Calculated properties

ωB97M-V//ωB97X-D3(BJ) predicts that the gas-phase ion-pair formation e⁻ + Cr(CO)4(NMe3) → Cr(CO)3(NMe3)⁻ + CO⁺ + e⁻ (remark: not checked against measurements; the double hybrid and the other functionals disagree) has a thermochemical threshold E_th(0 K) of 15.18 eV.
DD-PBE0 on HSE06 geometries predicts that a nearest-neighbor Si_Zr–Cl_O pair in baddeleyite (ZrO2) (charge 0, spin 1/2, on the O site with 3 Zr at a mean 2.09 Å, about C1 symmetry, nucleus: O with 4 Zr at 2.14 to 2.30 Å, 3.83 Å from the atom with the most spin) (remark: this charge is never the stable one) has a ¹⁷O isotropic hyperfine coupling constant of -0.77 MHz, a ¹⁷O anisotropic HFCC A_aniso (A∥ = A_iso + 2A_aniso) of -3.12 MHz, a quadrupolar coupling constant χ of oxygen-17 of -0.63 MHz and a spin density integrated over the atom's Voronoi cell of 0.031 electrons.
r2SCAN predicts that a Ga atom (with a share of the trapped electrons; neighbours O at 1.87, 1.89 and 1.91 Å; nearest metal Ga at 2.53 Å; 2.46 Å from the defect) at interstitial H (charge -1; as a hydroxyl; nearest metals Ga at 2.5 Å, Ga at 2.6 Å, In at 2.6 Å, Ga at 2.8 Å and In at 2.8 Å) in amorphous In-Ga-O with In:Ga = 1:2 (remark: not checked against measurements; a learned potential made the glass; metals trap two of the electrons, and in HSE06 such forms are almost never as stable as charge +1; includes a lasting rearrangement of the glass; without the cell's charged background, about 0.2 eV higher per unit of positive charge; with the core hole its sign may differ) has an initial-state Ga 1s core-level shift (CLS) from the mean Ga binding energy in the defect-free film of -0.05 eV and a ΔE_B(Ga 1s, initial state) with respect to the same site in the defect-free cell of 0.05 eV.
transition-state theory with Eckart tunneling on ωB97M-V//ωB97X-D3(BJ) gives the gas-phase protolysis WH2Cp2 + CH3CH2OH → WH2(CH3CH2O)Cp + CpH (remark: this method missed its lab check on rates; part of the path wasn't followed, so the barrier may be higher) a log10 k_HPL at 100 °C (k in cm³/molecule/s) of -36.2, a log10 k_HPL at 200 °C (k in cm³/molecule/s) of -31.8, a log10 k_HPL at 300 °C (k in cm³/molecule/s) of -28.9 and a log10 k_HPL at 400 °C (k in cm³/molecule/s) of -26.8.
HSE06 on r²SCAN geometries predicts that an H that isn't a hydroxyl's at an O vacancy holding one H (charge 0; with one electron trapped on metals) in amorphous InGaZnO4 with a low mass density of 4.75 g cm⁻³ (remark: not checked against measurements; a learned potential made the glass; such forms are almost never the stable ones; some sites may ionize in a larger cell; some sites have a separate and much higher structure than the next lower charge's) has a mean ¹H Fermi contact hyperfine coupling across 25 sites of 33 MHz, a ¹H isotropic hyperfine coupling a_iso (lowest of 25 sites) of 2.0 MHz, a maximum isotropic ¹H hyperfine coupling constant over 25 sites of 172 MHz, a SD (1σ) of ¹H a_iso over 25 sites of 46 MHz and a mean isotropic hyperfine coupling constant of ¹H over the 5 sites bonded to 2 In of 59 MHz.
HSE06//r²SCAN+rVV10 predicts that the removal of one surface atom as SiO(g) on Si0.5Ge0.5(100)-p(2×2) buckled dimers + 9.8 O/nm² (adsorbed on the bare surface) (1.23 nm² supercell) (remark: not checked against measurements; a rebuilt layer, which a real surface needn't reach; an upper bound; one random arrangement of the alloy) has an E_rem, lowest value among the sites found, any ligands sourced from the surface of 4.46 eV.
HSE06 gives a nearest-neighbor Ta_Hf–Si_Hf pair in ZrHfO4 (space group Pc) (polar orthorhombic phase, Hf and Zr in alternate (001) planes, charge 0, spin 1/2, about C1 symmetry, nucleus: Si with 4 O at 1.64 to 1.69 Å, part of the defect, 4.16 Å from the atom with the most spin) (remark: this charge is never the stable one; the isotropic part lacks core polarization) a ²⁹Si HFC A_xx (principal value of smallest magnitude) of 0.15 MHz, an intermediate-magnitude principal value of the ²⁹Si hyperfine tensor of 0.18 MHz and a largest-magnitude principal value of the ²⁹Si hyperfine tensor of -0.44 MHz.
transition-state theory on r²SCAN+rVV10 predicts that the reaction Si-O + NH3 → Si-NH2 + H-O of one molecule with one Si-O bond in boron-doped amorphous silica (4 B per 15 Si, Si30B8O72 supercell) (at one 1.63 Å bond picked for a low transition state and for a low product, with the attacked Si bonded to 4 O, and the leaving O to 1 B and 1 Si at an angle of 137° to the bond) (remark: not checked against measurements; the glass is a bond-switching model; may be several orders of magnitude too high; no tunnelling or back reaction) has a log10 of the reaction rate constant k in s⁻¹ at 25 °C, starting from the molecular precursor state beside the bond of 3.4 and a common logarithm of the rate per bond in s⁻¹ at sorption equilibrium with 1 bar of gas at 25 °C of -1.1.
r2SCAN predicts that an O vacancy with added 2 F near the interface of orthorhombic Hf0.5Zr0.5O2(100) on amorphous Al2O3 (0.0 Å into the amorphous Al2O3 from interface 1) (remark: one site in one model; shallow levels aren't counted; includes a wider rearrangement of the stack) has a thermodynamically stable charge state at E_F = E_VBM of orthorhombic Hf0.5Zr0.5O2 of 2 e and a thermodynamically stable charge state at E_F = E_CBM of orthorhombic Hf0.5Zr0.5O2 of 0.00 e.
r²SCAN+rVV10 predicts that Ti(OiPr)4 adsorbed on hydroxylated bixbyite In2O3(111), with 3.4 bridging OH per nm² (coverage 0.56 × 10¹⁴ cm⁻², molecular state) has an E_def,surf of 0.51 eV, an adsorbate strain energy (distortion/interaction analysis) of 0.92 eV, an adsorbate-surface interaction energy E_int at the adsorbed geometry of -3.99 eV and a non-local dispersion part of the adsorption energy of -1.09 eV.
LAK on r²SCAN geometries gives a Ga atom (bonded to 5 O; 3.23 Å from the defect) at an O vacancy with one H 4.0 Å away (charge -1; as H on metal; the missing O was bonded to 2 In and 2 Zn; the metals nearest to the vacant site are Ga at 1.6 Å, In at 1.6 Å, Zn at 2.1 Å, Ga at 3.2 Å and Zn at 3.4 Å) in amorphous mixed oxide of indium, gallium and zinc in the atomic proportions 3:1:1 (remark: such values missed their lab check; a learned potential made the glass; it may ionize in a larger cell; metals trap two of the electrons, and in HSE06 such forms are almost never as stable as charge +1) a quadrupole interaction constant C_Q of the ⁷¹Ga nucleus of -15.8 MHz.
r²SCAN on r²SCAN+rVV10 geometries gives one Kr atom in Zr2Al2O7 in the amorphous state (energetically preferred site in one glass model, centered 1.76 Å from the nearest atom of the unperturbed network, closest approach Kr–O at 2.67 Å) (remark: not checked against measurements; a learned potential made the glass; bonds of the glass change) a gas insertion energy E_ins (w.r.t. the free gas, negative for binding) of 4.19 eV.
ωB97M-V//ωB97X-D3(BJ) predicts that the gas-phase protolysis Rh(hfac)(CO)2 + CH3CH(CH3)OH → Rh(CH3CH(CH3)O)(CO)2 + Hhfac (Hhfac: hexafluoroacetylacetone (enol), hfac: hexafluoroacetylacetonate) (remark: this method missed its lab check on transition metals' reaction enthalpies) has an enthalpy change from reactants to products at 298 K of 134.4 kJ/mol, a Gibbs free energy change for the reaction at 100 °C and 1 bar of 130.2 kJ/mol, a Gibbs free energy change for the reaction at 200 °C and 1 bar of 129.1 kJ/mol, a Gibbs free energy change for the reaction at 300 °C and 1 bar of 127.9 kJ/mol and a Gibbs free energy change for the reaction at 400 °C and 1 bar of 126.8 kJ/mol.
LDA on PBEsol geometries gives amorphous-phase Ru60Al15O25 (rapidly cooled from the liquid state) (remark: its elements have begun to separate, so it may depend on the cell's size; a learned potential made the glass) a N(E_F) of 0.66 states/(eV atom).
HSE06 predicts that a nearest-neighbor V_Ga–Hf_Ga pair in β-Ga2O3 (space group C2/m) (most favourable atomic arrangement for each defect charge) (remark: the supercell may bias an open shell's anisotropy; not checked against measurements) has a minimum principal component of the elastic dipole tensor for q = 0 (positive = expansive) of 0.3 eV, a middle principal value of the elastic dipole tensor P_ij at q = 0 (positive = expands the crystal) of 3.1 eV and a maximum eigenvalue of the elastic dipole tensor P_ij for q = 0 (positive = expansive) of 11.2 eV.
HSE06 ΔSCF on r²SCAN+rVV10 geometries gives a Zr atom (in C6H18N3Zr; bonded to 3 N, and to 3 O of the surface) of the adsorbed product of the step O-H* + Zr(NMe2)4 → O-Zr(NMe2)3* + HNMe2 on amorphous HfO2 with 6.7 OH per nm² (coverage 0.84 per nm²) (remark: not checked against measurements; one small patch, and a learned potential made the glass; the product may have lower forms; less sure for a transition metal in a compound) a Zr 3d5/2 chemical shift relative to Zr bonded to 4 N in gaseous Zr(N(CH3)2)4 of -0.29 eV.
r²SCAN+rVV10 gives the reaction N-SiH2Me* + NH3 → N-SiHMe(NH2)* + H2 (co-reactant's ligand exchange; following N-H* + SiH3Me → N-SiH2Me* + H2; the grafted Si is bonded to one NH of the surface) on (0001)-oriented beta-Si3N4 with surface concentrations of 6.0 NH2/nm2 and 6.0 NH/nm2 (cell area 1.50 nm²) (remark: not checked against measurements) an E_ads before reaction (negative = bound) of -0.32 eV, a ΔE from infinitely separated reactants to infinitely separated products of -0.47 eV, a net energy change from isolated reactants to isolated products at the most favorable site examined of -0.55 eV, a pre-desorption reaction energy E_rxn (vs. separated reactants) of -0.53 eV and a desorption energy E_des of the gaseous product of 0.06 eV.
a mean-field microkinetic model on optB88-vdW//rev-vdW-DF2 (worse than guessing on published processes) gives thermal ALD of ScSi on Sc/Si-terminated ScSi(010) (axes c < a < b) from ScI3, then Si2Cl6, then H2 (doses: 10 Pa for 2 s then 100 Pa for 10 s then 100 Pa for 10 s, with 5 s purges) (remark: this model missed its lab check; the model has no silicide that is richer in Si; some by-products' volatility is assumed; no growth of ScSi, with solid ScCl3 favoured; that may be false, as this functional puts deposition too far uphill) a net Sc loading per cycle at T = 100 °C of 0.00 atoms/nm², a net Sc loading per cycle at T = 200 °C of 0.00 atoms/nm² and a net Sc loading per cycle at T = 300 °C of 0.00 atoms/nm².
DD-PBE0 on r²SCAN geometries predicts that an extra cobalt atom in amorphous SiOₓ where x = 1.5 (charge state +2, E_F at midgap, averaged over the lowest-energy site of each cell) (remark: not checked against measurements; the glass is a bond-switching model; this method may prefer other sites) has an insertion energy relative to an isolated Co atom of 1.46 eV.
PBEsol ΔSCF on r²SCAN geometries gives a nearest-neighbor F_O–B_Be pair in wurtzite BeO (space group P63mc) (charge -2, atom: F with 3 Be at 1.54 to 1.73 Å, part of the defect) (remark: such values missed their lab check, which had only other elements) a F 1s XPS chemical shift vs. F on the O site (q = +1) of -3.32 eV.
ωB97X-D3(BJ) predicts that the transition state of the gas-phase protolysis Pt(CH3)3Cp + HI → Pt(CH3)2CpI + CH4 (step 2 of the 2-step path with 2S+1 = 1) has a Pt–C distance (bond broken in the reaction) of 2.59 angstrom, a Pt–C Mayer BO (bond cleaved in the reaction) of 0.32, a H–I distance (bond broken in the reaction) of 2.74 angstrom, a H–I Mayer BO (bond cleaved in the reaction) of 0.12, a Pt-I bond distance (bond that forms during the reaction) of 3.64 angstrom and a Pt-I Mayer bond order (bond formed by the reaction) of 0.23.
harmonic transition-state theory on rev-vdW-DF2 predicts that adsorbed SiH3Cl → adsorbed SiH2Cl + adsorbed H on Co/Si-terminated CoSi(100) bearing 0.6 iPr-dad ligands per nm² (1.56 nm² cell, iPr-dad: 1,4-diisopropyl-1,4-diazabutadiene) (remark: this method missed its lab check on clean surfaces' barriers; it may split as it lands) has a base-10 logarithm of the forward reaction rate constant in s⁻¹ at 200 °C of 10.4, a base-10 logarithm of the forward reaction rate constant in s⁻¹ at 300 °C of 10.9 and a base-10 logarithm of the forward reaction rate constant in s⁻¹ at 400 °C of 11.3.
r2SCAN predicts that Ru-for-Ti substitutional defect at the coincidence heterointerface between C54 TiSi2(001) and bcc Ta(110) (one solute per 1.18 nm² of interface, 6:15 commensurate surface cells, twist angle 10.7°, in-plane strains of 1.6% and 0.2% in Ta, axes chosen so that a < b < c) (remark: not checked against measurements; an idealized interface, with no sites tried inside the Ta; the conductor would break within itself first) has a free surface segregation energy, substitutional bulk TiSi2 reference, solute at the Ta fracture surface, negative for binding of 0.85 eV.
HISS predicts that interstitial oxygen near the interface between amorphous ZrO2 and the underlying amorphous Al2O3 (1.2 Å into the amorphous Al2O3 from interface 2, bonded to 1 Al + 1 O + 1 Zr at charge 0, bonded to 2 Al + 1 Zr at charge -2, Fermi level at the VBM of amorphous ZrO2, against O2 molecules) (remark: one site in one model; the defect moves or rebonds away from this site; not converged with the cell's size; its depth differs with its charge; not checked against measurements) has a formation energy for a defect charge of -2 of 5.89 eV.
HSE06 ΔSCF gives an O atom (bonded to 2 Si at 1.63 to 1.65 Å with an angle of 168°; 5.4 Å from the defect's centre; 0.5 Å into the amorphous Si4O5N2 from the interface) at an N vacancy (charge -1; 1.6 Å into the amorphous Si4O5N2 from the interface) in a stack of Si4O5N2 on Si(001) (remark: atoms' shifts narrowly missed their lab check; one small model of the interface) a ΔBE (O 1s, same atom, with defect minus without) of -0.28 eV.
PBEsol on HSE06 geometries predicts that interstitial Ta in zinc-blende GaAs (space group F-43m) (charge +1, spin 1, about C3v symmetry, nucleus: Ta with 4 Ga at 2.52 to 2.70 Å and 6 As at 2.83 to 2.89 Å, part of the defect and with the most spin) (remark: transition-metal guests' couplings missed their lab check; the orbital term is left out, and may be large; the isotropic part lacks core polarization) has an axial component b of the ¹⁸¹Ta hyperfine tensor (A∥ = A_iso + 2b) of -17.8 MHz.
ωB97X-D3(BJ) gives the prereaction complex for the ligand exchange InH2(CH3)(g) + BH3(g) → InH3(g) + BH2CH3(g) (multiplicity: singlet) an In–C distance (bond broken in the reaction) of 2.12 angstrom, an In–C Mayer BO (bond cleaved in the reaction) of 1.08, a B–H distance (bond broken in the reaction) of 1.28 angstrom, a B–H Mayer BO (bond cleaved in the reaction) of 0.63, an In-H bond distance (bond that forms during the reaction) of 1.98 angstrom and an In-H Mayer bond order (bond formed by the reaction) of 0.32.
HISS predicts that a Ge dangling bond (backed by two Ge and one O) near the interface of HfO2 on Ge(001) (0.4 Å into the Ge from interface 2, the lower (001) face of Ge against HfO2, total charge -1, reaction: Ge-H + H in a bond of the channel → bare Ge + H2) (remark: one path at one site in one model; the bonds that change differ from those named; may include a change elsewhere in the stack; the reactants have a lower arrangement; the products have a lower arrangement; not checked against measurements) has a total-energy change from initial to final state of -0.61 eV.
r2SCAN predicts that interstitial B at the Frank partial of vacancy type in cubic Si (space group Fd-3m) (Burgers vector 1/3⟨111⟩, line along ⟨110⟩, fault plane (111), core structure: 5/7 ring, with every atom fourfold, one defect per 15.4 Å of line) (remark: this method missed its lab check) has an E_b to the dislocation (E_b > 0 attractive), E_F at midgap, q_core = -1, q_bulk = +1 of 2.30 eV, a defect–dislocation binding energy for q = +1, positive for attraction of 1.98 eV, a defect–dislocation binding energy for q = 0, positive for attraction of 2.55 eV and a defect–dislocation binding energy for q = -1, positive for attraction of 2.80 eV.
RPBE on r²SCAN geometries predicts that Ag diffusion by exchange with a vacancy in hexagonal AlV2C (space group P63/mmc) (substitutional on the Al site, paired with V_Al) (remark: the same calculation in r2SCAN missed its lab check) has an extrinsic diffusion activation energy (fixed vacancy concentration) of 0.79 eV.
rev-vdW-DF2 gives the elementary step Si3H8* → SiH3SiH2SiH2* + H* on NiSi(111) (Ni/Si termination, CO precoverage 8.6 nm⁻²) (supercell area of 1.16 nm²) (remark: this method missed its lab check on clean surfaces' barriers; the surface itself rearranges; the layer rearranges into a higher form than its reference, and a lower one may exist; the saddle is mainly another motion than the bond's breaking) an E_TS − E_IS, with the adsorbed reactant as initial state of 1.08 eV, a reverse reaction barrier with respect to separately adsorbed products of 1.59 eV and a transition-state energy referenced to the vapour-phase reactant of 0.63 eV.
HSE06 ΔSCF on r²SCAN+rVV10 geometries predicts that a surface O atom (bonded to H and Si, and to Ni of the adsorbate; 0.4 Å below the adsorbate-free surface's top heavy atom) beside the adsorbed product of the step O-H* + Ni(iPr-amd)2 → O-Ni(iPr-amd)* + HiPr-amd (iPr-amd = N,N'-diisopropylacetamidinato) on α-cristobalite SiO2(101) surface with 4.9 single silanol groups per nm² (0.61 nm⁻² coverage) (remark: its lab check passed, but had no case like this; the product may have lower forms) has a binding energy E_b of the oxygen 1s level with respect to the vacuum level of the surface without adsorbates (calibrated to one measured line) of 539.23 eV and an O 1s BE shift from the substrate signal of 1.28 eV.